Computed values

Task: estimate the HSE06 on r2SCAN geometries result for an In atom (bonded to 6 O at 2.10 to 2.38 Å) in amorphous-phase InGaZnO4 (defect-free, melt-quenched sample 3) (remark: such values missed their lab check, which had only other elements; a learned potential made the glass).
Answer: ¹¹⁵In quadrupolar coupling constant C_Q -116 MHz